Task: estimate the non-spin-polarized r2SCAN+rVV10//rev-vdW-DF2 in VASP result for MoBr2 dissociation into MoBr and Br on Mo3Si(110) (remark: the same calculation in rev-vdW-DF2 missed its lab check; these minima needn't be the lowest).
Answer: forward barrier from the local minimum just before the transition state 0.450 eV and reverse barrier from the local minimum just after the transition state 0.108 eV

Task: estimate the rev-vdW-DF2 result for Rh on Pd's site in free-standing monolayer PdSe2 (pentagonal) (remark: such values missed their lab check).
Answer: transition level above valence band (0/-1) 0.83 eV, transition level below conduction band (0/-1) 0.56 eV and transition level relative to the vacuum level (0/-1) -4.77 eV

Q: What does DD-PBE0 on HSE06 geometries give for a substitutional Cd atom in Si (charge 0, spin 1, about C3v symmetry, nucleus: Si with 3 Si at 2.33 Å and 1 Cd at 2.47 Å, 4.18 Å from the atom with the most spin) (remark: the ground state is unsure)?
A: The net spin on the atom (in its Voronoi cell) is 0.012 electrons.

Q: What does HSE06-D3(BJ)//r2SCAN+rVV10 give for the reaction Ge-H* + BuSH → Ge-SBu* + H2 (BuSH = butanethiol) on H/Ge(100)-(2×1) at one H per dimer atom (slab cell with a surface area of 1.28 nm²) (remark: r2SCAN+rVV10 missed its lab check on barriers)?
A: The activation barrier (from the adsorbed state) is 1.80 eV and the transition-state energy (relative to the separated reactants) is 1.28 eV.

Q: What does LAK on r2SCAN geometries give for an O atom (bonded to 2 In, 1 Ga and 1 Zn; 2.51 Å from the defect) at interstitial H (charge +1; as a hydroxyl; nearest metals In at 2.6 Å, Ga at 2.6 Å, In at 2.8 Å, In at 3.1 Å and In at 3.1 Å) in a-InGaZnO (In:Ga:Zn = 3:2:1) (remark: such values missed their lab check; a learned potential made the glass; includes a lasting rearrangement of the glass)?
A: The quadrupole coupling C_Q of ¹⁷O is 4.47 MHz.

Task: estimate the rev-vdW-DF2 result for CH3CH2CHCH2* dissociation to CH3CHCHCH2* + H* at the (10-11) surface of ruthenium.
Answer: C-H distance in the transition state (breaking bond) 1.40 Å, magnitude of the transition state's imaginary frequency (rigid slab) 465 cm-1, net Bader charge on the adsorbate in the transition state -0.27 e and zero-point correction to the forward barrier -0.11 eV

Q: What does r2SCAN on HSE06 geometries give for P on O's site in alpha-Al2O3 (space group R-3c) (charge 0, spin 1/2, about C2 symmetry)?
A: The net spin on all the Al atoms is 0.10 electrons, the net spin on all the O atoms is 0.27 electrons and the net spin on all the P atoms is 0.63 electrons.

Q: What does PBE0-D3(BJ)//ωB97X-D3(BJ) give for the gas-phase dissociative electron attachment e⁻ + OsOF → OsO + F⁻ (remark: not checked against measurements; a ground state's spin is unsure; lacks the spin-orbit correction)?
A: The thermochemical threshold energy at 0 K is 2.29 eV.

Task: estimate the a mean-field microkinetic model on r2SCAN+rVV10//rev-vdW-DF2 (worse than guessing on published processes) result for IrSi thermal ALD (Ir(CH2CHCH2)(CO)3 → SiH4 → H2 pulse sequence) on IrSi(011) (Si-terminated, b < a < c) (doses: 10 Pa for 2 s then 100 Pa for 10 s then 100 Pa for 10 s, with 5 s purges) (remark: this model missed its lab check; growth from the precursor alone may be false; the model has no sink for the precursor's carbon, so any that stays limits growth; unlimited, CVD-like growth from an endless supply of gas, off the film's composition, with solid SiC favoured).
Answer: net Ir growth per cycle (300 °C) 2.3 atoms/nm² and net Si growth per cycle (300 °C) 3.8 atoms/nm²

Q: What does transition-state theory on r2SCAN+rVV10 give for the reaction SiMe3(NMe2) → C5H14NSi* + H* (by C-H scission; SiMe3(NMe2) = (dimethylamino)trimethylsilane) on clean (111) facet of Cu (0.88 nm² supercell, gas pressure 10 Pa) (remark: this method missed its lab check on sticking probabilities)?
A: The Arrhenius activation energy of the reaction from the adsorbed state (250 °C) is 0.84 eV, the log10 of the prefactor of the reaction from the adsorbed state in s⁻¹ (250 °C) is 13.2, the log10 of the rate constant of the reaction from the adsorbed state in s⁻¹ (250 °C) is 5.1, the log10 of the reverse rate constant in s⁻¹ (250 °C) is 8.7 and the log10 of the reaction probability per collision (250 °C) is -4.6.

Task: estimate the rev-vdW-DF2 result for COOH(ads) on hex. MoSi2(10-11) (Si-term.) (remark: this method missed its lab check; the surface itself rearranges).
Answer: formation energy (against H2O(g), CH4(g) and H2(g)) 1.19 eV

Q: What does PBEsol give for interfacial P in the Cu(111)/SiO2(0001) coincidence interface (crystalline SiO2, α-quartz structure, O-terminated) (area per solute 0.66 nm², supercell with 4:1 surface cells, rotation angle 0°, in-plane strains in SiO2 of 2.8% and 2.8%) (remark: not checked against measurements; an idealized interface, with no sites tried inside the SiO2)?
A: The segregation energy from a substitutional site in bulk Cu (negative if bound) (most stable site) is -1.03 eV.

Q: What does HSE06 on r2SCAN geometries give for an O atom (bonded to 3 In; 1.64 Å from the defect) at interstitial H (charge +1; as a hydroxyl; nearest metals In at 2.5 Å, In at 2.5 Å, In at 2.7 Å, In at 2.8 Å and In at 2.9 Å) in non-crystalline In2O3 (remark: such values missed their lab check; a learned potential made the glass)?
A: The quadrupole coupling C_Q of ¹⁷O is 4.05 MHz.

Q: What does r2SCAN ΔSCF on HSE06 geometries give for an In atom (bonded to 5 O at 2.09 to 2.20 Å; 0.9 Å into the amorphous InGaZnO4 from the interface) in a stack of amorphous SiO2 on amorphous InGaZnO4 (remark: atoms' shifts narrowly missed their lab check; one small model of the interface)?
A: The core-level In 3d binding-energy shift (relative to the mean line inside the amorphous InGaZnO4) is 0.91 eV.

Task: estimate the r2SCAN result for an O atom (bonded to 1 In, 1 Ga and 1 Zn; 3.48 Å from the defect) at interstitial H (charge +1; as a hydroxyl; nearest metals Zn at 2.4 Å, In at 2.7 Å, Zn at 2.9 Å, Ga at 3.0 Å and Zn at 3.0 Å) in a-InGaZnO4 cooled at a rate of 3 × 10¹² K/s (remark: such values missed their lab check; a learned potential made the glass; includes a lasting rearrangement of the glass).
Answer: quadrupole coupling C_Q of ¹⁷O 5.17 MHz and field-gradient asymmetry η 0.04

Q: What does r2SCAN give for ε-TaN (space group P-62m, #189) (structure optimized with r2SCAN)?
A: The ballistic conductance per area (across the (0001) plane) is 0.175 ×10¹⁵ S/m², the ballistic conductance per area (across the (10-10) plane) is 0.196 ×10¹⁵ S/m², the ballistic conductance per area (across the (11-20) plane) is 0.206 ×10¹⁵ S/m² and the ballistic conductance per area (across the (10-11) plane) is 0.202 ×10¹⁵ S/m².